Q: What does r2SCAN+rVV10 give for a free-standing (010) film of 2 cation layers cut from polar orthorhombic (Pca21) HfO2 (polar axis c, with 2 × (O replaced by 2 F) on each face per 26 Å² cell) (remark: not checked against measurements; it may have no barrier to the lower form; only metastable)?
A: The cation layer 1–2 spacing change vs. bulk (layer 1 at surface, avg. of both sides) is 0.5 %.

Task: estimate the PBEsol on HSE06 geometries result for the Mn–Zn complex (Mn_Ga–Zn_Ga) in gallium(III) nitride (charge 0, spin 3/2, about Cs symmetry, nucleus: Ga with 4 N at 1.91 to 2.00 Å, 3.2 Å from the atom with the most spin, mean of 2 alike) (remark: the isotropic part lacks core polarization).
Answer: ⁶⁹Ga isotropic hyperfine coupling 28.6 MHz and axial hyperfine coupling constant b of ⁶⁹Ga (with A∥ = a + 2b) 1.89 MHz